Computed values

Task: estimate the DFT (r2SCAN) result for Re migration by the interstitial mechanism in NbSi2 (P6222).
Answer: magnetic moment of Re (at the transition state) 0 μB, relaxation volume (at the transition state) 23.8 Å³, shortest Re-Si distance (at the transition state) 2.23 Å and shortest Re-Nb distance (at the transition state) 2.53 Å

Task: estimate the DFT (r2SCAN) result for vacancy-mediated migration of Re in hexagonal AlTa2C (P6_3/mmc, hexagonal) (on Al's site, paired with a vacancy of Al).
Answer: magnetic moment of Re (at the transition state) 0 μB, relaxation volume (at the transition state) 0.2 Å³, shortest Re-Al distance (at the transition state) 2.55 Å and shortest Re-Ta distance (at the transition state) 2.59 Å